SnAu2BaSe2S2 [C2, monoclinic] was studied in DFT-r2SCAN, where its hole mass (harmonic mean over directions) equals 0.626 m_e and its energy of mixing from BaAu2SnS4 and BaAu2SnSe4 in the I222 structure equals 4.741 meV/atom. CsKNa2Se2 [P4mm] was studied in DFT-r2SCAN, where its hole mass (harmonic mean over directions) equals 1.228 m_e.